Simulation summary

Task: estimate the DFT-r2SCAN result for β-Zn₃As₂O₆.
Answer: formation energy -1.51 eV per atom

Task: estimate the DFT-PBEsol result for Ti2Ag5 (space group I4/mmm).
Answer: formation energy -0.05 eV per atom

Q: What does DFT (LDA) give for Al₄AgNiCo₂ (space group Cmmm) (remark: doubtful: it includes the strain energy of another functional's geometry)?
A: The formation energy is -0.47 eV per atom.

Q: What does DFT-r2SCAN give for Mo₄VSi₃ (space group I4/mcm)?
A: The formation energy is -0.48 eV per atom.

Q: What does mBEEF give for Sn₂TiZrTe₈ (space group Cm) (remark: doubtful: it includes the strain energy of another functional's geometry)?
A: The formation energy is -0.51 eV per atom.

Q: What does BEEF-vdW give for Sc5As4Se (space group Immm) (remark: doubtful: it includes the strain energy of another functional's geometry)?
A: The formation energy is -1.42 eV per atom.

Q: What does rev-vdW-DF2 give for a two-dimensional crystal of CuC₄NH₃I (space group P1̄) (1 layer)?
A: The formation energy is -0.05 eV per atom.

Task: estimate the r2SCAN+rVV10 result for Al₂Nb₂Ti₃ (space group R3̄m) (remark: doubtful: it includes the strain energy of another functional's geometry).
Answer: formation energy -0.26 eV per atom